bare Mo(110), Mo atom (in F4Mo; bonded to 4 F, and to Mo of the surface) of reacted MoF6 (split into F4Mo (on Mo) and 2 × F (on Mo)), coverage 0.89 per nm² by RPBE ΔSCF on r²SCAN+rVV10 geometries (remark: its lab check passed, but had no case like this; other products may be lower; less sure for a transition metal in a compound) → BE(Mo 3d5/2) relative to the Fermi edge with single-line experimental calibration 228.88 eV, Mo 3d5/2 chemical shift referenced to the substrate's own Mo 3d5/2 line 0.98 eV
pristine hexagonal La2O3(0001), Mo atom (in ClMoO2; bonded to 2 O and Cl, and to 2 O of the surface) of the adsorbed product of the step MoO2Cl2 → MoO2Cl* + Cl*, coverage 0.83 per nm² by r²SCAN ΔSCF on r²SCAN+rVV10 geometries (remark: its lab check passed, but had no case like this; its calibration, in a metal, may not carry over; the product may have lower forms; a little less sure, as it converged slowly; functionals disagree widely; less sure for a transition metal in a compound) → Mo 3d5/2 XPS peak position on a binding-energy scale zeroed at the adsorbate-free surface's vacuum level and calibrated with one measured line 236.16 eV
hydroxyl-terminated wurtzite ZnO(0001) with bridging OH at a surface density of 5.6 nm⁻², Mo atom (in ClMoO2; bonded to 2 O and Cl, and to 2 O of the surface) of the adsorbed product of the step O-H* + MoO2Cl2 → O-MoO2Cl* + HCl, coverage 0.92 per nm² by PBEsol ΔSCF on r²SCAN+rVV10 geometries (remark: its lab check passed, but had no case like this; the slab has an unscreened polarization field; the slab's own field lowers the top's lines by roughly 0.2 eV against the substrate's; its calibration, in a metal, may not carry over; the product may have lower forms; less sure, as electrons probably drifted into a level that the hole pulls down; functionals disagree widely; less sure for a transition metal in a compound) → Mo 3d5/2 XPS peak position on a binding-energy scale zeroed at the adsorbate-free surface's vacuum level and calibrated with one measured line 234.84 eV
pristine RuAl(110), Mo atom (in C5MoO5; bonded to 5 C and O, and to 2 Al of the surface) of reacted Mo(CO)6 (split into C5MoO5 (on Al and Ru) and CO (on Al and Ru)), coverage 1.00 per nm² by PBEsol ΔSCF on r²SCAN+rVV10 geometries (remark: its lab check passed, but had no case like this; its calibration, in a metal, may not carry over; other products may be lower; less sure for a transition metal in a compound) → BE(Mo 3d5/2) relative to the Fermi edge with single-line experimental calibration 227.48 eV
amorphous SiO2 between Mo(110) electrodes with 1.8 more O per nm², Mo atom (bonded to 1 O at 2.22 Å, 10 Mo at 2.66 to 3.30 Å and 1 Si at 2.97 Å; in the electrode's outer plane) in a stack by r²SCAN ΔSCF (remark: atoms' shifts narrowly missed their lab check; one small model of the interface; the stack has a lower, rebuilt form) → Mo 3d5/2 XPS peak position in binding energy (EF = 0, calibrated to one measured peak) 228.11 eV, shift in Mo 3d binding energy from its average over the electrode's interior molybdenum atoms 0.04 eV
adsorbate-free Ru (0001) facet, Mo atom (in MoO2; bonded to 2 O, and to 2 Ru of the surface) of the adsorbed product of the step MoO2Cl* → MoO2* + Cl* (earlier: MoO2Cl2 dissociates at its bond to Cl), coverage 0.99 per nm² by r²SCAN ΔSCF on r²SCAN+rVV10 geometries (remark: its lab check passed, but had no case like this; its calibration, in a metal, may not carry over; the product may have lower forms; less sure for a transition metal in a compound) → BE(Mo 3d5/2) relative to the Fermi edge with single-line experimental calibration 228.71 eV